DFT results

formula, space group, case, method, remark, result
WCrO6, P21/m, +3% biaxial strain in the (001) plane, rev-vdW-DF2, -, "mh* (harmonic average over directions) 1.961 m0; strain energy per atom 11.29 meV/atom; average in-plane normal stress (+ tensile, − compressive) 4.842 GPa"
ordered ZnS0.5Se0.5, P3m1, +3% isotropic strain within the (0001) plane, PBEsol, -, "mh* (harmonic average over directions) 0.308 m0; strain energy per atom 15.19 meV/atom; average in-plane normal stress (+ tensile, − compressive) 3.890 GPa"
Cd3Zn3S5Se, P3m1, [11-20] axis strained uniaxially by +3%, PBEsol, -, mh* (harmonic average over directions) 0.336 m0; strain energy per atom 3.570 meV/atom; uniaxial stress (tension positive) 1.771 GPa
ordered Ge0.5Si2.5N4, Pm, -1.5% isotropic strain within the (001) plane, GFN1-xTB (tight binding), -, "mh* (harmonic average over directions) 1.900 m0; strain energy per atom 5.250 meV/atom; average in-plane normal stress (+ tensile, − compressive) -4.930 GPa"
BiSbS3, C2, "+3.6% biaxial strain in the (100) plane, other dimensions held", r2SCAN, -, mh* (harmonic average over directions) 1.196 m0
pseudobrookite-type magnesium dititanate, -, +2% isotropic strain within the (100) plane, PBEsol, doubtful, mh* (harmonic average over directions) 1.797 m0
ordered Zr0.25Ti0.75O2, C222, -, PBE, doubtful, mh* (harmonic average over directions) 2.420 m0
ordered InSe0.5S0.5, P-6m2, +1% isotropic strain within the (0001) plane, rev-vdW-DF2, doubtful: the gap is so narrow that the bands may be inverted, mh* (harmonic average over directions) 0.083 m0